Calculated properties

With PET-OMat-S (machine-learned potential), we obtain for Mg₂Y₄Ni₂CuAg (#38) a bulk modulus of 62 GPa.
Calculations on a neutral selenium monovacancy (V_{Se}) (site 4 of 7) in ordered W₀.₅Mo₀.₅S₀.₂₅Se₁.₇₅ (#156) (36 atoms/cell) with DFT (PBE) yield a calculated widest gap near the Fermi level of 0.653 eV and a calculated gap between filled and empty levels of 0.653 eV.
Calculations on the (100) surface of AgCuIn4 (I422) (6.8 Å film) with AM05 yield a work function of 3.93 eV.
With DFT (PBEsol), we obtain for the (11-20) surface of MnFeNi (P3m1) (6.1 Å film) (remark: doubtful) a calculated band gap of 0.00 eV.
With GFN1-xTB (tight binding), we obtain for Al₆As₅P (#157) a shear modulus (Hill average) of 29.69 GPa, a Young's modulus (Hill average) of 77.70 GPa, a highest zone-centre vibration of the computed cell of 400.4 cm⁻¹ and an energy of mixing from AlP and AlAs in the P63mc structure of -15.19 meV/atom.
Calculations on Cu₄Zn₂ZrGeS₈ (#38) with DFT (PBE) yield a calculated band gap of 0.57 eV.
Calculations on the (001) surface plane of β-stannous fluoride (12.3 Å thick layer) with PET-MAD-S 1.6 (machine-learned potential) yield a surface energy of 0.12 J/m2.
With PET-OMat-S (machine-learned potential), we obtain for ordered Mg₃Sb₀.₅PAs₀.₅ (#12) a formation energy of -0.42 eV/atom.